First-principles data

## Mn2Ge in P4/nmm
DFT-r2SCAN results
formation energy from the elements: -0.18 eV atom⁻¹

## KCuO in Cmcm
DFT-r2SCAN results
formation energy from the elements: -1.07 eV atom⁻¹

## monoclinic BaSnIr2O6 in C2/m
DFT-r2SCAN results
formation energy from the elements: -1.52 eV atom⁻¹

## orthorhombic Er2HfSeS4 in Pnma
DFT-r2SCAN results
formation energy from the elements: -2.12 eV atom⁻¹